First-principles data

crystal	space group	functional	E_surf [J/m2]
monoclinic Ca₂O₂F₂(111̄)	C2/m	r2SCAN+rVV10	0.7
tetragonal TlS(301)	I4/mcm	r2SCAN+rVV10	0.4
monoclinic Cd₂SbAs(100)	P2₁/c	r2SCAN+rVV10	0.6
cubic Mg₄P₆ON₁₂(110)	I4̄3m	r2SCAN meta-GGA	2.2
rhombohedral HfPbS₃(022̄1)	R3c	r2SCAN+rVV10	0.7
rhombohedral V₂CH(101̄4)	R3̄m	r2SCAN meta-GGA	2.3
tetragonal GaHg₂CuTe₄(102)	I4̄2m	r2SCAN+rVV10	0.4
orthorhombic Ga₄Ag₄Ba₃(105)	Immm	r2SCAN meta-GGA	0.6
rhombohedral Ga₉Cu₃₇Si₆(112̄0)	R3m	r2SCAN meta-GGA	1.2
orthorhombic Fe₂SrO₄(010)	Cmc2₁	r2SCAN meta-GGA	1.3
monoclinic TaAs₂(401̄)	C2/m	r2SCAN+rVV10	1.7
trigonal Be₁₅Pd₂Li(101̄1)	P3m1	r2SCAN meta-GGA	2.1